DFT results

Formula	Symmetry	Theory	Bulk modulus [GPa]
K<sub>3</sub>Cu<sub>3</sub>P<sub>2</sub>	R-3m	r2SCAN	30